When TlMnGeSe3 (space group P21/m) is calculated with r²SCAN+rVV10, the formation enthalpy is -0.52 eV/atom.

We ran r²SCAN+rVV10 on Tl2(SH)Br (space group P21/m) and found that its formation enthalpy is -0.55 eV/atom.

We ran r2SCAN on Ca2LaPt9 (space group R-3m) and found that its formation enthalpy is -0.93 eV/atom.

We ran r2SCAN on Hf3VPd12 (space group P4/mmm) and found that its formation enthalpy is -0.73 eV/atom.

We ran r2SCAN on CsSbTeO6 (space group Imma) and found that its formation enthalpy is -1.53 eV/atom.

We ran r2SCAN on MgRh2B2 (space group Fddd) and found that its formation enthalpy is -0.43 eV/atom.

When Ta6Nb2Au (space group C2/m) is calculated with r2SCAN, the formation enthalpy is -0.02 eV/atom.

We ran r2SCAN on Ca4MgZn2 (space group R-3m) and found that its formation enthalpy is -0.11 eV/atom.

When Ca2Cu4InGa3 (space group P-4m2) is calculated with r2SCAN, the formation enthalpy is -0.31 eV/atom.

When LiSrAgGeS4 (space group I-4) is calculated with r2SCAN, the formation enthalpy is -1.16 eV/atom.

We ran r2SCAN on La2Y3In (space group Cmmm) and found that its formation enthalpy is -0.18 eV/atom.

We ran r2SCAN on Cs2RbKV2O7 (space group C2/m) and found that its formation enthalpy is -2.48 eV/atom.